Compound & System & Method & Remark & Thermodynamic charge-state transition energy (+3/+2) measured from the valence band top of 4H-SiC [eV] & Thermodynamic charge-state transition energy (+2/+1) measured from the valence band top of 4H-SiC [eV] & Thermodynamic charge-state transition energy (+1/0) measured from the valence band top of 4H-SiC [eV] & Thermodynamic charge-state transition energy (0/-1) measured from the valence band top of 4H-SiC [eV] \\
\hline
O on C's site with added H near the interface of nitrided SiO2 on the polar faces of 4H-SiC & 0.9 Å into the 4H-SiC from interface 1, the Si face, (0001), of 4H-SiC against nitrided SiO2 & HSE & one site in one model; a metastable level; this method missed its lab check & 0.91 & 0.52 & 2.77 & 2.75 \\